SrS, (001)-oriented film, about 9 Å thick, with lead in place of the outermost strontium by LDA => ionization potential 4.73 eV
tetragonal Li₄Fe₄P₂SbAs in I4mm, #107 by PBE (remark: doubtful: the average over energy may be far from the value at the Fermi level itself, and can even change the other way) => density of states within about 0.4 eV of the Fermi level 0.564 states/eV per atom
alpha-quartz GeO₂, (0001) surface plane, 13.4 Å thick film by r2SCAN (remark: doubtful: it includes the strain energy of another functional's geometry) => surface energy 0.61 J/m²
CoNiSi2 in Pmc21 by PBEsol => volume 11.6 Å³ per atom
orthorhombic SnGeSeTe in Pmc2₁, #26, freestanding sheet, 2 monolayers by r2SCAN (remark: doubtful) => ionization potential 4.33 eV
orthorhombic Na₂AlGaF₈ in Amm2, #38 by r2SCAN => mean distance from Ga to its 6 nearest neighbours 1.881 Å
GeSi11 in P3m1, neutral H interstitial, 48-atom cell by LDA => largest shift of a host atom 0.452 Å
InSbSe3 in R3m, sheet, 1 layer by LDA => cleavage energy 0.25 J/m²